[PBEsol] orthorhombic Fe₄Co (#69), (001)-plane biaxial strain: +2%: lattice parameter along the a axis = 2.850 Å, unit-cell edge length b = 4.044 Å, c = 19.53 Å, density = 8.329 g/cm3, mean distance to the closest neighbouring atom = 2.414 Å, minimum first-shell coordination distance d_min of Co = 2.406 Å
[PBE] trigonal In₂NP (#156): E_form = 0.1 eV per atom
[PBE] orthorhombic ordered PbZr₀.₅Hf₀.₅O₃ (#25), uniaxial strain ∥ [001]: +1.6%, transverse dimensions constant: mean distance to the closest neighbouring atom = 2.147 Å, minimum first-shell coordination distance d_min of O = 1.979 Å, d_max from O to its first coordination shell = 2.119 Å
[PET-OMAD-S (machine-learned potential)] Zn2Cd4Se3Te3 (P3m1): elastic modulus C44 = 14.03 GPa, ν_H = 0.345, v_L (polycrystal) = 3.464 km/s, speed of sound (shear waves, polycrystal) = 1.686 km/s, Debye temperature from elastic constants = 183.4 K
[GFN1-xTB (tight binding)] tetragonal ordered InAs₀.₅P₀.₅ (#115), [001] axis strained uniaxially by +1%: energy difference ΔE with respect to the unstrained lattice = 0.314 meV per atom, longitudinal stress in uniaxial tension (+) or compression (−) = 0.375 GPa
[PBEsol] hexagonal PbBe₃O₄ (#190): mean atomic volume = 10 Å³/atom
[SevenNet-l3i5 (machine-learned potential)] In8N7Sb (Cm): mean atomic volume = 18 Å³/atom
[HSE06@PBE] tetragonal KMgSb (#129), -4.5% (001) biaxial strain, out-of-plane dimension fixed: theoretical minimum direct energy gap = 2.162 eV
[PBE+D3(BJ)] trigonal GaBP₂ (#156): mean atomic volume = 16 Å³/atom
[PBEsol] hexagonal NbP (niobium phosphide) (#194), initially wurtzite: E_form = -0.6 eV per atom
[r2SCAN] PbCaTa2O6 (I-42m) (remark: doubtful: it includes the strain energy of another functional's geometry): E_form = -2.6 eV per atom
[PBE] tetragonal TiWO₅ (#107), at a pressure of 10 GPa: mean atomic volume = 16 Å³/atom
[PBE] orthorhombic CuSn₄ (#68), (001)-plane biaxial strain: -2%: d_max from Sn to its first coordination shell = 3.411 Å, strain perpendicular to the (001) plane = 1.933 %
[HSE06@PBE] tetragonal ordered Ba₀.₅Sr₀.₅HfO₃ (#123), (110)-plane biaxial strain: +3%: theoretical minimum direct energy gap = 5.299 eV
[PBE] Sr2CaF6 (Immm): theoretical minimum direct energy gap = 7.177 eV
[PBE0@PBE] trigonal CdZn₅O₆ (#156): theoretical minimum direct energy gap = 2.396 eV